r2SCAN gives Mg2Cd3SSe4 (R3m) a lowest zone-centre optic mode frequency (negative when imaginary) of 26.18 1/cm, a mean high-frequency relative permittivity of 5.336 and an orientationally averaged refractive index in the long-wavelength limit of 2.310.